First-principles data

[DFT-PBE] ordered Ge0.75Si0.25O2 [Cmmm], In_Si defect, 1 in 4: substitution energy = 5.56 eV
[DFT-PBE] B1 tantalum monocarbide, B_C defect, 1 in 16 (remark: doubtful): substitution energy = 0.13 eV
[DFT (LDA)] ZrCo2 [Fd-3m], Sc substituting for Zr, 1 in 8: substitution energy = -0.11 eV
[DFT-PBE] CsCl-type RuAl, Mn_Ru defect, 1 in 16 (remark: doubtful): substitution energy = 0.25 eV
[DFT-PBEsol] Al3In3SbP2As3 [P31m], Zn_Al defect, 1 in 9: substitution energy = 0.87 eV
[DFT-PBEsol] C15 Zn2Mg, Ti_Mg defect, 1 in 8: substitution energy = -0.18 eV
[SevenNet-0 (machine-learned potential)] ordered GaP0.5As0.5 [R3m], Sn_As defect (site 2 of 2), 1 in 8: substitution energy = 1.08 eV
[rVV10] BiSb5Se3Te6 [P1], Cd_Sb defect (site 5 of 5), 1 in 10: substitution energy = 0.04 eV
[SevenNet-0 (machine-learned potential)] Pd2CaGe2 [I4/mmm], As_Ge defect, 1 in 10: substitution energy = -0.25 eV
[r²SCAN+D3(BJ)] antimony tribromide (SbBr3) [R-3], Sn_Sb defect, 1 in 8: substitution energy = 0.02 eV
[PET-OMat-S (machine-learned potential)] ordered W0.5Mo0.5Se0.5S0.5Te [P3m1], As_Se defect, 1 in 4 (remark: doubtful: it includes the strain energy of another functional's geometry): substitution energy = 1.21 eV
[r²SCAN+D4] ordered In0.5Al0.5P [P-4m2], Ga_Al defect, 1 in 8: substitution energy = 0.50 eV